Computed values

We ran SevenNet-l3i5 (machine-learned potential) on CoAlSb (F-43m) and found that its G_Hill is 35.05 GPa, its Hill Young's modulus EH is 95.79 GPa, its c11 is 160.1 GPa, its c12 is 99.44 GPa, its c44 is 38.58 GPa and its Poisson's ratio (Voigt–Reuss–Hill average) is 0.367. We ran DFT-LDA on Pb5S2Se3 (R-3m) and found that its G_Hill is 35.68 GPa, its Hill Young's modulus EH is 89.65 GPa, its c11 is 106.7 GPa, its c12 is 30.59 GPa and its c13 is 47.00 GPa. When YAg5 (F-43m) is calculated with MACE-MPA-0 (machine-learned potential), the G_Hill is 31.05 GPa, the Hill Young's modulus EH is 82.57 GPa, the c11 is 112.2 GPa, the c12 is 64.94 GPa, the c44 is 37.29 GPa and the Poisson's ratio (Voigt–Reuss–Hill average) is 0.329. When Sr3SiO (Imma) is calculated with PET-OMAD-S (machine-learned potential), the G_Hill is 21.85 GPa, the Hill Young's modulus EH is 57.05 GPa, the Poisson's ratio (Voigt–Reuss–Hill average) is 0.306, the speed of sound (longitudinal, polycrystalline) is 4.359 km s⁻¹, the transverse elastic wave velocity in the polycrystal is 2.307 km s⁻¹ and the ΘD (elastic) is 263.1 K.